DFT results

Mg$_2$PtAg (Fm$\bar{3}$m), compare: mixture by LDA against the same mixture relaxed again → energy in LDA above the mixture of its competing phases -10 meV per atom